r2SCAN meta-GGA predicts that the recoil ejection of F from the surface of initially bare diamond(100), with symmetric dimers (2×1), then modified (added F: 15.8 per nm²) (outermost F coordinated to 1 C of the surface, kicked straight out along the normal, lateral cell area 1.01 nm², 0 K) (remark: Bader's method divides the host's own bonds unreliably) has an average QTAIM charge of the C atoms directly bonded to it before the impulse of 0.63 e.